Computed values

Task: estimate the r²SCAN+rVV10 result for CeCs$_2$Cl$_4$F$_2$ [C2/m, monoclinic].
Answer: field gradient Vzz (Cs) 4.62 ×10²¹ V/m², field gradient's asymmetry (Cs) 0.51, quadrupole coupling size (Cs) 0.383 MHz, highest NQR line (Cs) 0.080 MHz, field gradient Vzz (Ce) -19.5 ×10²¹ V/m² and field gradient's asymmetry (Ce) 0.13

Q: What does r²SCAN+rVV10 give for Mg(BC$_4$N$_4$)$_2$·6H$_2$O [P-1, triclinic]?
A: The field gradient Vzz (Mg) is 0.27 ×10²¹ V/m², the field gradient's asymmetry (Mg) is 0.52, the quadrupole coupling size (Mg) is 1.28 MHz and the highest NQR line (Mg) is 0.365 MHz.